First-principles data

With LAK, we obtain for PdNiRu2P2 (space group P-4m2, no. 115) (remark: doubtful: it includes the strain energy of another functional's geometry) an E_mix (ref. RuPdP and RuNiP, both F-43m) of 18.92 meV/atom.
Calculations on Ru4Ni3PdP4 (space group P-43m) with LAK (remark: doubtful: it includes the strain energy of another functional's geometry) yield an E_mix (ref. RuPdP and RuNiP, both F-43m) of 16.00 meV/atom.